a single Y_ad on clean W$_{2}$N(001) (β-Mo$_{2}$N type, tetragonal) was studied in rev-vdW-DF2 (remark: the surface is metastable, as it has a lower form), where its distance to the closest N atom at the transition state for the easiest surface hop equals 2.73 Å, its adatom height at the transition state of the easiest hop, relative to the clean surface's outermost atom equals 2.01 Å, its net Bader charge at the saddle point of the lowest-energy hopping path equals 1.06 e and its Hirshfeld spin moment (absolute value) of the diffusing adatom at the top of the lowest hopping barrier equals 0.00 μB. a single Nb adatom on clean AlN(10-10) was studied in r2SCAN+rVV10 (remark: functionals disagree on its spin), where its d(ad–N), shortest, most stable site equals 2.15 Å, its vertical distance above the outermost atom of the clean surface, at the minimum-energy site equals 1.61 Å, its Bader charge at the preferred adsorption site equals 0.41 e and its absolute value of the Hirshfeld-projected spin moment on the adatom, most stable site equals 2.25 μB. Within rev-vdW-DF2, one Zr atom adsorbed on θ-TaN(0001) with NH occupying every site of the next N layer (remark: an idealized termination) is found to have a distance to the closest N atom at the transition state for the easiest surface hop of 1.93 Å, an adatom height at the transition state of the easiest hop, relative to the clean surface's outermost atom of 0.40 Å, a net Bader charge at the saddle point of the lowest-energy hopping path of 2.00 e and a Hirshfeld spin moment (absolute value) of the diffusing adatom at the top of the lowest hopping barrier of 0.00 μB.